tetragonal Hf1 O6 Sr2 Ti1 (#87) | SevenNet-l3i5 (machine-learned potential) | lowest optical phonon frequency at Γ (imaginary shown as negative) -42.42 cm^-1
strontiofluorite (strontium difluoride), +1.5% (001) biaxial strain | PBE | directionally averaged hole effective mass (harmonic mean) 2.263 m_e | E(ε) − E(0) 2.908 meV per atom | mean biaxial stress (tension positive) 1.867 GPa